DFT results

Calculations on Mn2Fe5 (P-1) with r²SCAN yield a shear modulus of 60 GPa and a Young's modulus of 154 GPa.
With r²SCAN, we obtain for Hg3IrO6 (R-3c) a shear modulus of 19 GPa and a Young's modulus of 49 GPa.
Calculations on CsAgI2 (C2/c) with r²SCAN yield a shear modulus of 3 GPa and a Young's modulus of 8 GPa.
With r²SCAN+rVV10, we obtain for AsTeCl (F-43m) a shear modulus of 12 GPa and a Young's modulus of 31 GPa.
With r²SCAN+rVV10, we obtain for GdBrCl (P63mc) a shear modulus of 15 GPa and a Young's modulus of 37 GPa.
With r²SCAN+rVV10, we obtain for SrP (P-62m) a shear modulus of 30 GPa and a Young's modulus of 75 GPa.
Calculations on TiVCrSb3 (P-6c2) with r²SCAN yield a shear modulus of 47 GPa and a Young's modulus of 118 GPa.
With r²SCAN, we obtain for Nb6BiSb (F4132) a shear modulus of 79 GPa and a Young's modulus of 205 GPa.
Calculations on MnFeIr (Imm2) with r²SCAN yield a shear modulus of 93 GPa and a Young's modulus of 238 GPa.
With r²SCAN, we obtain for Mo2Ga2C (P63/mmc) a shear modulus of 94 GPa and a Young's modulus of 237 GPa.
With r²SCAN+rVV10, we obtain for PBrCl4 (P4/nmm) a shear modulus of 5 GPa and a Young's modulus of 13 GPa.
With r²SCAN, we obtain for W2MnCoB2 (Pmn21) a shear modulus of 194 GPa and a Young's modulus of 482 GPa.
Calculations on VMn3 (Immm) with r²SCAN yield a shear modulus of 46 GPa and a Young's modulus of 119 GPa.
Calculations on LiNbO3-type ZnGeO3 (R3c) with r²SCAN yield a shear modulus of 115 GPa and a Young's modulus of 295 GPa.
With r²SCAN, we obtain for TiTaFe6 (R-3m) a shear modulus of 87 GPa and a Young's modulus of 222 GPa.
With r²SCAN+U, we obtain for Li2FeF4 (C2/m) a shear modulus of 23 GPa and a Young's modulus of 58 GPa.
With r²SCAN, we obtain for Zr2Ti2N3 (C2/m) a shear modulus of 128 GPa and a Young's modulus of 321 GPa.
With r²SCAN, we obtain for Ti8C2N3 (C2/m) a shear modulus of 111 GPa and a Young's modulus of 279 GPa.
Calculations on B2AsP (I-42d) with r²SCAN+rVV10 yield a shear modulus of 155 GPa and a Young's modulus of 351 GPa.
Calculations on half-Heusler LiMgSb with r²SCAN+rVV10 yield a shear modulus of 30 GPa and a Young's modulus of 72 GPa.
With r²SCAN, we obtain for DyMn4Si2 (P42/mnm) a shear modulus of 66 GPa and a Young's modulus of 155 GPa.
Calculations on MnFe2O4 (P3m1) with r²SCAN+U+rVV10 yield a shear modulus of 42 GPa and a Young's modulus of 114 GPa.
Calculations on Fe3Rh (Fm-3m) with r²SCAN yield a shear modulus of 87 GPa and a Young's modulus of 229 GPa.
Calculations on GaAlO3 (R32) with r²SCAN yield a shear modulus of 129 GPa and a Young's modulus of 330 GPa.